Computed values

According to PET-OMat-S (machine-learned potential), rock-salt strontium monotelluride has an atomic volume of 38.0 Å3/atom.
According to GGA-PBEsol, TiNbGa<sub>2</sub> (Pmmm) (ε<sub>biax</sub> = -1.5% in the (001) plane) has an atomic volume of 15.2 Å3/atom.